DFT results

r²SCAN ΔSCF on r²SCAN+rVV10 geometries gives a surface O atom (bonded to 2 Zr, and to Si of the adsorbate; 0.2 Å above the adsorbate-free surface's top heavy atom) beside reacted SiH3Cl (split into SiH3 (on O) and Cl (on Zr)) on clean m-ZrO2(-111) (adsorbed at a surface density of 0.75 × 10¹⁴ per cm²) (remark: its lab check passed, but had no case like this; other products may be lower) a binding energy Eb of the oxygen 1s level with respect to the vacuum level of the surface without adsorbates (calibrated to one measured line) of 536.20 eV, a ΔBE(O 1s) vs. the substrate peak of 1.05 eV, an initial-state component of the O 1s binding energy shift with respect to the substrate line of 0.27 eV and a final-state term of ΔEB(O 1s) relative to the substrate peak of 0.78 eV. r²SCAN ΔSCF on r²SCAN+rVV10 geometries predicts that a surface O atom (bonded to 3 Al, and to In of the adsorbate; 0.1 Å below the adsorbate-free surface's top heavy atom; one of 3 alike) beside intact adsorbed InCl3 on bare α-Al2O3 (0001) substrate (adsorbed at a surface density of 0.73 × 10¹⁴ per cm²) (remark: its lab check passed, but had no case like this) has a binding energy Eb of the oxygen 1s level with respect to the vacuum level of the surface without adsorbates (calibrated to one measured line) of 536.16 eV, a ΔBE(O 1s) vs. the substrate peak of 0.82 eV, an initial-state component of the O 1s binding energy shift with respect to the substrate line of 0.83 eV and a final-state term of ΔEB(O 1s) relative to the substrate peak of -0.01 eV. HSE06 ΔSCF on r²SCAN+rVV10 geometries gives an O atom (in C2CoNO3; bonded to N) of the adsorbed product of the step Co(CO)3(NO) → Co(CO)2(NO)* + CO on hydroxylated monoclinic HfO2(-111), with 2.3 terminal OH and 2.3 bridging OH per nm² (coverage 0.76 per nm²) (remark: its lab check passed, but had no case like this; the product may have lower forms; less sure, as electrons probably drifted into a level that the hole pulls down) a binding energy Eb of the oxygen 1s level with respect to the vacuum level of the surface without adsorbates (calibrated to one measured line) of 538.03 eV and a ΔBE(O 1s) vs. the substrate peak of 2.83 eV. r²SCAN ΔSCF on r²SCAN+rVV10 geometries gives a surface O atom (bonded to Si, and to Y of the adsorbate; 0.3 Å below the adsorbate-free surface's top heavy atom) beside the adsorbed product of the step O-Y(C5H5)2* + O3 → O-Y(C5H5)(C5H5O3)* (earlier: YCp3 binds at O-H and loses Cp as CpH) on α-cristobalite SiO2(101) with 4.9 single silanols per nm² (coverage 0.61 per nm²) (remark: its lab check passed, but had no case like this; the product may have lower forms) a binding energy Eb of the oxygen 1s level with respect to the vacuum level of the surface without adsorbates (calibrated to one measured line) of 536.10 eV, a ΔBE(O 1s) vs. the substrate peak of -1.87 eV, an initial-state component of the O 1s binding energy shift with respect to the substrate line of -1.17 eV and a final-state term of ΔEB(O 1s) relative to the substrate peak of -0.70 eV.